{"compound": "MgZrO3 (magnesium zirconate)", "space_group": "R3c", "method": "HSE06 with spin-orbit coupling where it matters, over all directions", "electron band mass [m_e]": 1.99}
{"compound": "(10-10)-oriented Ba3MgSi2O8 surface", "space_group": "P-3", "method": "DFT-r2SCAN", "IP [eV]": 5.61}
{"compound": "GaTaO4", "space_group": "C2/m", "method": "derived from HSE06, and from the study of self-trapping (r2SCAN, with the carrier's self-interaction removed), with any spin-orbit correction", "computed band gap (including any spin-orbit correction) minus the self-trapped hole level depth [eV]": 3.73}
{"compound": "La2O2Te (lanthanum oxytelluride)", "space_group": "I4/mmm", "method": "G0W0 with the Bethe-Salpeter equation (from r2SCAN)", "lowest direct excitonic transition energy from G₀W₀ and the Bethe–Salpeter equation [eV]": 3.68, "computed excitonic binding energy entering the optical bandgap [eV]": 0.24}
{"compound": "Sc2V2C3", "space_group": "C2/m", "method": "r2SCAN+rVV10", "theoretical density [g/cm3]": 4.43, "energy above the lowest-energy combination of other phases [meV/atom]": -7, "crystal binding energy relative to isolated atoms [eV per atom]": 6.60, "DOS at the Fermi level [per eV per atom]": 0.51}
{"compound": "Zn5Se4S", "space_group": "I-4", "method": "DFT-r2SCAN", "shear modulus μ [GPa]": 31, "E-modulus [GPa]": 81}
{"compound": "Cd2InBi5", "space_group": "Cm", "method": "r2SCAN+rVV10", "magnetic moment per atom [μ_B/atom]": 0.00}
{"compound": "In2GeSe", "space_group": "I-42d", "method": "HSE06+D3", "volume [Å3/atom]": 28.4}
{"compound": "stannite Cu2BeSnS4", "method": "DFT-r2SCAN", "volume [Å3/atom]": 18.3}
{"compound": "La3GaO6", "space_group": "Cmc21", "system": "neutral Ga vacancy (V_Ga), Ga-rich conditions", "method": "DFT-r2SCAN", "E_form [eV]": 7.96}
{"compound": "ZnV3O7", "space_group": "Pnma", "system": "neutral vanadium vacancy (Vac_V)", "method": "r2SCAN+U", "net moment change per monovacancy (ΔM_vac) [μB]": -5}
{"compound": "UMoC2", "space_group": "Pnma", "method": "DFT-PBEsol", "ΔEf [eV per atom]": -0.34}
{"compound": "Na4SeS", "space_group": "P4/mmm", "method": "r2SCAN+rVV10", "magnetic moment per atom [μ_B/atom]": 0.00}
{"compound": "LaRh2Al3", "space_group": "P6/mmm", "method": "DFT-r2SCAN", "remark": "the magnetic order is undecided", "magnetic moment per atom [μ_B/atom]": 0.09}
{"compound": "CuAg", "space_group": "P4/mmm", "method": "DFT-r2SCAN", "volume [Å3/atom]": 14.4}
{"compound": "K2PtIn", "space_group": "P4/nmm", "method": "DFT-r2SCAN", "magnetic moment per atom [μ_B/atom]": 0.00}